Computed values

According to DFT-r2SCAN, Bi7Ta3O18 (space group P1) (remark: signs depend on the cell's orientation) has a piezo constant e11 of 0.13 C m⁻², a piezo constant e12 of -0.15 C m⁻², a piezo constant e13 of 0.53 C m⁻², a piezo constant e14 of -0.12 C m⁻², a piezo constant e15 of 0.55 C m⁻² and a piezo constant e16 of 0.82 C m⁻².

At the DFT-r2SCAN level, SrCa3Sn4O12 (space group Pm) (remark: signs depend on the cell's orientation) shows a piezo constant e31 of -0.02 C m⁻², a piezo constant e32 of 0.00 C m⁻², a piezo constant e33 of -0.05 C m⁻² and a piezo constant e35 of -0.03 C m⁻².

At the r²SCAN+rVV10 and r²SCAN level, Au2 Se4 Si1 Sr1 (space group I222) (remark: signs depend on the cell's orientation) shows a piezo constant e14 of 0.40 C m⁻², a piezo constant e25 of 0.13 C m⁻² and a piezo constant e36 of 1.02 C m⁻².

According to r²SCAN and HSE06, calcium ruthenium oxide (Ca<sub>2</sub>Ru<sub>2</sub>O<sub>7</sub>) (space group Ima2) (remark: signs depend on the cell's orientation) has a piezo constant e15 of 0.34 C m⁻², a piezo constant e24 of 0.13 C m⁻², a piezo constant e31 of 0.34 C m⁻², a piezo constant e32 of -0.05 C m⁻² and a piezo constant e33 of 0.57 C m⁻².

At the DFT-r2SCAN level, orthorhombic MgSnN<sub>2</sub> (remark: signs depend on the cell's orientation) shows a piezo constant e15 of -0.39 C m⁻², a piezo constant e24 of -0.34 C m⁻², a piezo constant e31 of -0.53 C m⁻², a piezo constant e32 of -0.58 C m⁻² and a piezo constant e33 of 1.31 C m⁻².

According to DFT-r2SCAN, F1 Nb3 O7 (space group Cm) (remark: signs depend on the cell's orientation) has a piezo constant e31 of -0.17 C m⁻², a piezo constant e32 of -0.23 C m⁻², a piezo constant e33 of 1.82 C m⁻² and a piezo constant e35 of 0.00 C m⁻².

At the DFT-r2SCAN level, As1 Ca4 O1 Sb1 (space group I4mm) (remark: signs depend on the cell's orientation) shows a piezo constant e15 of 0.00 C m⁻², a piezo constant e31 of -0.04 C m⁻² and a piezo constant e33 of 0.88 C m⁻².

According to r²SCAN and PBEsol+U, silver aluminum chromium sulfide (AgAlCr<sub>4</sub>S<sub>8</sub>) (space group F-43m) (remark: signs depend on the cell's orientation) has a piezo constant e14 of -0.12 C m⁻².

According to r²SCAN+rVV10 and r²SCAN, barium gallium selenide (BaGa<sub>4</sub>Se<sub>7</sub>) (space group Pc) (remark: signs depend on the cell's orientation) has a piezo constant e11 of -0.38 C m⁻², a piezo constant e12 of 0.04 C m⁻², a piezo constant e13 of 0.14 C m⁻², a piezo constant e15 of 0.02 C m⁻², a piezo constant e24 of -0.09 C m⁻² and a piezo constant e26 of -0.05 C m⁻².

At the r²SCAN+rVV10 and r²SCAN level, SnI2O6F2 (space group P21) (remark: signs depend on the cell's orientation) shows a piezo constant e14 of 0.01 C m⁻², a piezo constant e16 of -0.10 C m⁻², a piezo constant e21 of 0.06 C m⁻², a piezo constant e22 of 0.12 C m⁻², a piezo constant e23 of -0.04 C m⁻² and a piezo constant e25 of -0.01 C m⁻².

According to r²SCAN+rVV10 and r²SCAN, BeSnSb2 (space group I-42d) (remark: signs depend on the cell's orientation) has a piezo constant e14 of -0.01 C m⁻² and a piezo constant e36 of -0.02 C m⁻².

According to DFT-r2SCAN, magnesium mercury sulfide (MgHgS<sub>2</sub>) (space group Cm) (remark: signs depend on the cell's orientation) has a piezo constant e11 of -0.41 C m⁻², a piezo constant e12 of 0.25 C m⁻², a piezo constant e13 of 0.27 C m⁻², a piezo constant e15 of -0.19 C m⁻², a piezo constant e24 of 0.38 C m⁻² and a piezo constant e26 of 0.20 C m⁻².

At the r²SCAN and HSE06 level, I2 Mn1 O6 (space group P2<sub>1</sub>) (remark: signs depend on the cell's orientation) shows a piezo constant e14 of 0.08 C m⁻², a piezo constant e16 of 0.66 C m⁻², a piezo constant e21 of 0.63 C m⁻², a piezo constant e22 of 0.91 C m⁻², a piezo constant e23 of 0.74 C m⁻² and a piezo constant e25 of 0.07 C m⁻².

At the DFT-r2SCAN level, copper tin tungsten selenide (Cu<sub>6</sub>SnWSe<sub>8</sub>) (space group F-43m) (remark: signs depend on the cell's orientation) shows a piezo constant e14 of -0.03 C m⁻².

According to DFT-r2SCAN, alpha-MgAgSb (remark: signs depend on the cell's orientation) has a piezo constant e15 of 0.22 C m⁻² and a piezo constant e31 of 0.23 C m⁻².

At the DFT-r2SCAN level, Cs1 Mo1 N3 O11 (space group C2) (remark: signs depend on the cell's orientation) shows a piezo constant e14 of 0.02 C m⁻², a piezo constant e16 of 0.02 C m⁻², a piezo constant e21 of 0.10 C m⁻², a piezo constant e22 of 0.07 C m⁻², a piezo constant e23 of 0.07 C m⁻² and a piezo constant e25 of -0.01 C m⁻².

According to DFT-r2SCAN, B1 Cu1 Hg2 S4 (space group I-4) (remark: signs depend on the cell's orientation) has a piezo constant e14 of -0.61 C m⁻², a piezo constant e15 of -0.01 C m⁻², a piezo constant e31 of -0.13 C m⁻² and a piezo constant e36 of 0.22 C m⁻².

At the DFT-r2SCAN level, La2Mo3O12 (space group P-421m) (remark: signs depend on the cell's orientation) shows a piezo constant e14 of 0.12 C m⁻² and a piezo constant e36 of 0.00 C m⁻².

According to r²SCAN+rVV10 and r²SCAN, As1 Ba2 Mg1 P1 (space group Cmc2<sub>1</sub>) (remark: signs depend on the cell's orientation) has a piezo constant e15 of -0.02 C m⁻², a piezo constant e24 of -0.38 C m⁻², a piezo constant e31 of 0.09 C m⁻², a piezo constant e32 of -0.32 C m⁻² and a piezo constant e33 of 0.32 C m⁻².

At the r²SCAN+rVV10 and r²SCAN level, As1 Ba1 Ca2 Sb1 (space group P4mm) (remark: signs depend on the cell's orientation) shows a piezo constant e15 of 0.00 C m⁻², a piezo constant e31 of 0.13 C m⁻² and a piezo constant e33 of -0.56 C m⁻².

At the DFT-r2SCAN level, benitoite-type BaSi<sub>4</sub>O<sub>9</sub> (remark: signs depend on the cell's orientation) shows a piezo constant e22 of 0.00 C m⁻².

According to r²SCAN+U and HSE06, FeScIn2O6 (space group R3) (remark: signs depend on the cell's orientation) has a piezo constant e11 of -0.09 C m⁻², a piezo constant e14 of -0.02 C m⁻², a piezo constant e15 of -0.37 C m⁻², a piezo constant e22 of -0.12 C m⁻², a piezo constant e31 of -0.26 C m⁻² and a piezo constant e33 of -1.16 C m⁻².

At the DFT-r2SCAN level, GaO (space group Imm2) (remark: signs depend on the cell's orientation) shows a piezo constant e15 of -0.07 C m⁻², a piezo constant e24 of -0.04 C m⁻², a piezo constant e31 of 0.35 C m⁻², a piezo constant e32 of 0.65 C m⁻² and a piezo constant e33 of 0.94 C m⁻².

At the DFT-r2SCAN level, Ca(OH)Cl (space group P63mc) (remark: signs depend on the cell's orientation) shows a piezo constant e15 of -0.18 C m⁻², a piezo constant e31 of 0.23 C m⁻² and a piezo constant e33 of -0.86 C m⁻².

At the r²SCAN+rVV10 and r²SCAN level, CaAg2SiSe4 (space group I222) (remark: signs depend on the cell's orientation) shows a piezo constant e14 of 0.59 C m⁻², a piezo constant e25 of 0.18 C m⁻² and a piezo constant e36 of 0.59 C m⁻².

At the DFT-r2SCAN level, Cd1 Li2 O4 Si1 (space group Pmn2<sub>1</sub>) (remark: signs depend on the cell's orientation) shows a piezo constant e15 of -0.34 C m⁻², a piezo constant e24 of -0.40 C m⁻², a piezo constant e31 of -0.59 C m⁻², a piezo constant e32 of -0.45 C m⁻² and a piezo constant e33 of 0.94 C m⁻².

According to DFT-r2SCAN, Al4 C1 O4 (space group Cmc2<sub>1</sub>) (remark: signs depend on the cell's orientation) has a piezo constant e15 of -0.29 C m⁻², a piezo constant e24 of 0.20 C m⁻², a piezo constant e31 of -0.50 C m⁻², a piezo constant e32 of -0.03 C m⁻² and a piezo constant e33 of -0.09 C m⁻².

According to r²SCAN+U and HSE06, Cr1 Ge1 Mo1 O6 (space group P4<sub>2</sub>nm) (remark: signs depend on the cell's orientation) has a piezo constant e15 of 0.36 C m⁻², a piezo constant e31 of 0.16 C m⁻² and a piezo constant e33 of -0.34 C m⁻².

At the DFT-r2SCAN level, RbBe2F5 (space group C2) (remark: signs depend on the cell's orientation) shows a piezo constant e34 of 0.00 C m⁻² and a piezo constant e36 of -0.03 C m⁻².

According to r²SCAN+U and HSE06, BaTmFe4O7 (space group P21) (remark: signs depend on the cell's orientation) has a piezo constant e14 of -0.26 C m⁻², a piezo constant e16 of 0.62 C m⁻², a piezo constant e21 of 0.49 C m⁻², a piezo constant e22 of 0.04 C m⁻², a piezo constant e23 of -0.49 C m⁻² and a piezo constant e25 of -0.45 C m⁻².

At the DFT-r2SCAN level, lanthanum indium sulfide (La<sub>3</sub>InS<sub>6</sub>) (space group P2<sub>1</sub>2<sub>1</sub>2) (remark: signs depend on the cell's orientation) shows a piezo constant e14 of -0.14 C m⁻², a piezo constant e25 of -0.11 C m⁻² and a piezo constant e36 of -0.32 C m⁻².

According to PBEsol+U, MnFeTi2O6 (space group P1) (remark: signs depend on the cell's orientation) has a piezo constant e31 of 0.07 C m⁻², a piezo constant e32 of -0.04 C m⁻², a piezo constant e33 of 0.05 C m⁻², a piezo constant e34 of -0.01 C m⁻², a piezo constant e35 of -0.11 C m⁻² and a piezo constant e36 of -0.03 C m⁻².